C8H10BrNO (space group P-1)
functional: r2SCAN+rVV10
density-of-states mass of conduction electrons: 3.0 m0
N_c at 300 K: 1.3e+20 per cm³
CB1–CB2 separation: 0.10 eV
hole effective mass: 15 m0
density of states effective mass of holes: 14 m0
effective valence band density of states (300 K): 1.3e+21 per cm³

Mn4(C2O4)(PO4)2·2H2O (space group P21/c)
functional: r2SCAN+U+rVV10
density-of-states mass of conduction electrons: 21 m0
N_c at 300 K: 2.5e+21 per cm³
splitting between the lowest CB and the next like-spin CB: 0.00 eV
hole effective mass: 3.0 m0
density of states effective mass of holes: 9.1 m0
effective valence band density of states (300 K): 6.9e+20 per cm³

Ag8TiSe6 (space group Pmn21)
functional: DFT (r2SCAN)
density-of-states mass of conduction electrons: 0.27 m0
N_c at 300 K: 3.4e+18 per cm³
CB1–CB2 separation: 0.46 eV
hole effective mass: 1.0 m0
density of states effective mass of holes: 3.8 m0
effective valence band density of states (300 K): 1.8e+20 per cm³

C9H12O4 (space group P-1)
functional: r2SCAN+rVV10
density-of-states mass of conduction electrons: 5.5 m0
N_c at 300 K: 3.2e+20 per cm³
CB1–CB2 separation: 0.14 eV
hole effective mass: 5.5 m0
density of states effective mass of holes: 6.3 m0
effective valence band density of states (300 K): 4e+20 per cm³

PaO(OH)Se (space group P21/m)
functional: DFT (r2SCAN)
density-of-states mass of conduction electrons: 16 m0
N_c at 300 K: 1.7e+21 per cm³
CB1–CB2 separation: 0.00 eV
hole effective mass: 0.48 m0
density of states effective mass of holes: 0.82 m0
effective valence band density of states (300 K): 1.8e+19 per cm³

KNa3RuO5 (space group C2/m)
functional: DFT (r2SCAN)
density-of-states mass of conduction electrons: 19 m0
N_c at 300 K: 2.1e+21 per cm³
splitting between the lowest CB and the next like-spin CB: 0.00 eV
hole effective mass: 27 m0
density of states effective mass of holes: 13 m0
effective valence band density of states (300 K): 1.1e+21 per cm³

MgAl2Si6O16 (space group P1)
functional: DFT (r2SCAN)
density-of-states mass of conduction electrons: 0.53 m0
N_c at 300 K: 9.8e+18 per cm³
CB1–CB2 separation: 2.05 eV
hole effective mass: 13 m0
density of states effective mass of holes: 9.8 m0
effective valence band density of states (300 K): 7.7e+20 per cm³

colquiriite-type LiCaGaF6
functional: DFT (r2SCAN)
density-of-states mass of conduction electrons: 0.62 m0
N_c at 300 K: 1.2e+19 per cm³
CB1–CB2 separation: 1.17 eV
hole effective mass: 23 m0
density of states effective mass of holes: 35 m0
effective valence band density of states (300 K): 5.2e+21 per cm³

C13H10CdFNO5 (space group P-1)
functional: r2SCAN+rVV10
density-of-states mass of conduction electrons: 9.0 m0
N_c at 300 K: 6.8e+20 per cm³
CB1–CB2 separation: 0.06 eV
hole effective mass: 43 m0
density of states effective mass of holes: 14 m0
effective valence band density of states (300 K): 1.3e+21 per cm³

double perovskite La2CoFeO6 (space group R-3)
functional: r2SCAN+U
density-of-states mass of conduction electrons: 2.6 m0
N_c at 300 K: 1e+20 per cm³
splitting between the lowest CB and the next like-spin CB: 0.00 eV
separation between the spin-up and spin-down conduction band minima: 0.24 eV
hole effective mass: 1.0 m0
density of states effective mass of holes: 2.6 m0

Cs4CeAc3S8 (space group R-3m)
functional: r2SCAN+rVV10
density-of-states mass of conduction electrons: 1.4 m0
N_c at 300 K: 4.2e+19 per cm³
splitting between the lowest CB and the next like-spin CB: 0.00 eV
separation between the spin-up and spin-down conduction band minima: 0.04 eV
density of states effective mass of holes: 15 m0
effective valence band density of states (300 K): 1.5e+21 per cm³

Ca3Al2TiSi3O13F2 (space group P-1)
functional: DFT (r2SCAN)
density-of-states mass of conduction electrons: 3.4 m0
N_c at 300 K: 1.6e+20 per cm³
CB1–CB2 separation: 0.04 eV
hole effective mass: 9.4 m0
density of states effective mass of holes: 8.3 m0
effective valence band density of states (300 K): 6e+20 per cm³

LaH2I (space group R-3m)
functional: r2SCAN+rVV10
density-of-states mass of conduction electrons: 4.9 m0
N_c at 300 K: 2.7e+20 per cm³
CB1–CB2 separation: 0.81 eV
hole effective mass: 1.3 m0
density of states effective mass of holes: 2.0 m0
effective valence band density of states (300 K): 7.2e+19 per cm³

Rb3AuH6 (space group I4/mmm)
functional: DFT (r2SCAN)
density-of-states mass of conduction electrons: 0.49 m0
N_c at 300 K: 8.6e+18 per cm³
CB1–CB2 separation: 1.62 eV
hole effective mass: 1.0 m0
density of states effective mass of holes: 1.6 m0
effective valence band density of states (300 K): 4.9e+19 per cm³

CsLaGeSe4 (space group P21)
functional: r2SCAN+rVV10
density-of-states mass of conduction electrons: 1.1 m0
N_c at 300 K: 2.9e+19 per cm³
CB1–CB2 separation: 0.25 eV
hole effective mass: 0.72 m0
density of states effective mass of holes: 1.7 m0
effective valence band density of states (300 K): 5.6e+19 per cm³

C12H16K2MgN12O16 (space group C2/m)
functional: r2SCAN+rVV10
density-of-states mass of conduction electrons: 4.2 m0
N_c at 300 K: 2.2e+20 per cm³
CB1–CB2 separation: 0.04 eV
hole effective mass: 20 m0
density of states effective mass of holes: 15 m0
effective valence band density of states (300 K): 1.5e+21 per cm³